{"compound": "ZrSnSe2Te2", "space_group": "P2/m", "method": "r²SCAN+rVV10", "remark": "without LO-TO splitting", "highest-frequency Γ mode without LO–TO splitting [cm^-1]": 230}
{"compound": "Sr2TlInBr2Cl4", "space_group": "P1", "method": "DFT (r2SCAN)", "theoretical VBM–CBM gap [eV]": 3.92}
{"compound": "Na2SrPbI6", "space_group": "R3", "method": "PET-OMat-S (machine-learned potential)", "Voigt–Reuss–Hill shear modulus [GPa]": 5.50, "Hill-averaged Young's modulus [GPa]": 14.62, "elastic constant C11 [GPa]": 20.50, "elastic constant C12 [GPa]": 10.21, "elastic constant C13 [GPa]": 11.41, "elastic constant C33 [GPa]": 20.87}
{"compound": "Zr2Pt2GePb", "space_group": "R3m", "method": "DFT (r2SCAN)", "formation energy per atom [eV per atom]": -0.99}
{"compound": "MgTiPdIn", "space_group": "F-43m", "method": "DFT-PBEsol", "near-Fermi-level density of states (DOS, window half-width ≈ 0.2 eV) [states/eV per atom]": 0.562, "mean magnitude of the group velocity on the Fermi surface [10⁵ m/s]": 3.682, "Voigt–Reuss–Hill shear modulus [GPa]": 26.51, "Hill-averaged Young's modulus [GPa]": 73.46, "elastic constant C11 [GPa]": 114.9, "elastic constant C12 [GPa]": 102.9}
{"compound": "Ba2Au", "space_group": "P-3m1", "method": "SOGGA", "minimum optical phonon frequency ω_min at the Γ point (imaginary modes negative) [cm^-1]": 61.96}
{"compound": "Cd2Mg2S3Se", "space_group": "Pmm2", "system": "at 3 GPa", "method": "r²SCAN+D4", "volume [Å³/atom]": 23.4}
{"compound": "Nb11Fe", "space_group": "Immm", "method": "DFT-PBEsol", "remark": "without LO-TO splitting", "highest-frequency Γ mode without LO–TO splitting [cm^-1]": 242}
{"compound": "SrMgPO4F", "space_group": "C2/c", "system": "on the lattice of CaMgPO4F", "method": "hybrid DFT (HSE06)", "theoretical VBM–CBM gap [eV]": 7.86}
{"compound": "KMgVO4 (potassium magnesium vanadate)", "space_group": "Cmcm", "method": "MS1", "formation energy per atom [eV per atom]": -2.48}
{"compound": "W5Cu", "space_group": "P4/mmm", "system": "on the lattice of Nb5Cu", "method": "r²SCAN+SOC", "theoretical VBM–CBM gap [eV]": 0.00}
{"compound": "Re2CoAl3", "space_group": "P4/mmm", "method": "MACE-MPA-0 (machine-learned potential)", "remark": "without LO-TO splitting", "highest-frequency Γ mode without LO–TO splitting [cm^-1]": 347}